First-principles data

## Hf<sub>3</sub>NbAl<sub>2</sub> intermetallic in P-3m1
GGA-PBEsol results
resistivity times mean free path, ρλ (in the basal plane): 16.73 10⁻¹⁶ Ω m²
resistivity times mean free path, ρλ (along c): 11.14 10⁻¹⁶ Ω m²
Poisson's ratio (Hill average): 0.296
longitudinal speed of sound in a polycrystal: 4.546 km/s
transverse speed of sound in a polycrystal: 2.445 km/s
elastic Debye temperature: 306.6 K

## BaNiSnGe<sub>2</sub> (barium nickel tin germanide) in I4mm
GGA-PBEsol results
resistivity times mean free path, ρλ (in the basal plane): 13.93 10⁻¹⁶ Ω m²
resistivity times mean free path, ρλ (along c): 22.43 10⁻¹⁶ Ω m²
Poisson's ratio (Hill average): 0.267
longitudinal speed of sound in a polycrystal: 4.260 km/s
transverse speed of sound in a polycrystal: 2.403 km/s
elastic Debye temperature: 286.6 K

## Hf2WIn in P4/mmm
r²SCAN results
resistivity times mean free path, ρλ (in the basal plane): 15.32 10⁻¹⁶ Ω m²
resistivity times mean free path, ρλ (along c): 19.34 10⁻¹⁶ Ω m²

## IrCu intermetallic in I4<sub>1</sub>/amd, at the lattice parameters of IrRh
r²SCAN results
resistivity times mean free path, ρλ (in the basal plane): 9.329 10⁻¹⁶ Ω m²
resistivity times mean free path, ρλ (along c): 10.86 10⁻¹⁶ Ω m²

## YZr2Rh in P4mm
GGA-PBEsol results
resistivity times mean free path, ρλ (in the basal plane): 8.749 10⁻¹⁶ Ω m²
resistivity times mean free path, ρλ (along c): 15.28 10⁻¹⁶ Ω m²
Poisson's ratio (Hill average): 0.336
longitudinal speed of sound in a polycrystal: 4.356 km/s
transverse speed of sound in a polycrystal: 2.167 km/s
elastic Debye temperature: 261.2 K

## RuAl intermetallic in P4/mmm
LDA results
resistivity times mean free path, ρλ (in the basal plane): 5.553 10⁻¹⁶ Ω m²
resistivity times mean free path, ρλ (along c): 5.444 10⁻¹⁶ Ω m²

## CuRh<sub>2</sub>Zn intermetallic in I-4m2
r²SCAN results
resistivity times mean free path, ρλ (in the basal plane): 14.27 10⁻¹⁶ Ω m²
resistivity times mean free path, ρλ (along c): 18.20 10⁻¹⁶ Ω m²

## Au3Cu in P4/mmm
GGA-PBEsol results
resistivity times mean free path, ρλ (in the basal plane): 8.102 10⁻¹⁶ Ω m²
resistivity times mean free path, ρλ (along c): 8.895 10⁻¹⁶ Ω m²

## MoRu<sub>2</sub>Ni intermetallic in P-6m2, pressurized to 4.5 GPa
r²SCAN results
resistivity times mean free path, ρλ (in the basal plane): 5.392 10⁻¹⁶ Ω m²
resistivity times mean free path, ρλ (along c): 6.502 10⁻¹⁶ Ω m²

## Rh in P6<sub>3</sub>/mmc, -1% (0001) biaxial strain
GGA-PBEsol results
resistivity times mean free path, ρλ (in the basal plane): 4.222 10⁻¹⁶ Ω m²
resistivity times mean free path, ρλ (along c): 3.356 10⁻¹⁶ Ω m²
energy relative to the unstrained cell: 4.993 meV/atom
mean in-plane stress, positive in tension: -6.429 GPa

## NbPd in P4/nmm
r²SCAN results
resistivity times mean free path, ρλ (in the basal plane): 8.532 10⁻¹⁶ Ω m²
resistivity times mean free path, ρλ (along c): 15.81 10⁻¹⁶ Ω m²

## LaPtZn<sub>2</sub> intermetallic in R3m
r²SCAN results
resistivity times mean free path, ρλ (in the basal plane): 10.85 10⁻¹⁶ Ω m²
resistivity times mean free path, ρλ (along c): 26.57 10⁻¹⁶ Ω m²

## PtAg intermetallic in P-3m1, at the lattice parameters of AuAg
r²SCAN results
resistivity times mean free path, ρλ (in the basal plane): 7.221 10⁻¹⁶ Ω m²
resistivity times mean free path, ρλ (along c): 18.21 10⁻¹⁶ Ω m²

## LaZn<sub>2</sub>Ga<sub>3</sub> intermetallic in P6/mmm
GGA-PBEsol results
resistivity times mean free path, ρλ (in the basal plane): 11.09 10⁻¹⁶ Ω m²
resistivity times mean free path, ρλ (along c): 11.29 10⁻¹⁶ Ω m²
Poisson's ratio (Hill average): 0.316
longitudinal speed of sound in a polycrystal: 4.104 km/s
transverse speed of sound in a polycrystal: 2.130 km/s
elastic Debye temperature: 268.6 K

## SrTi<sub>2</sub>Pt<sub>2</sub> intermetallic in I4/mmm
GGA-PBEsol results
resistivity times mean free path, ρλ (in the basal plane): 14.39 10⁻¹⁶ Ω m²
resistivity times mean free path, ρλ (along c): 26.46 10⁻¹⁶ Ω m²
Poisson's ratio (Hill average): 0.326
longitudinal speed of sound in a polycrystal: 4.317 km/s
transverse speed of sound in a polycrystal: 2.194 km/s
elastic Debye temperature: 267.8 K

## ZrIr<sub>2</sub>Pt intermetallic in P4/mmm
BEEF-vdW results
resistivity times mean free path, ρλ (in the basal plane): 10.01 10⁻¹⁶ Ω m²
resistivity times mean free path, ρλ (along c): 12.47 10⁻¹⁶ Ω m²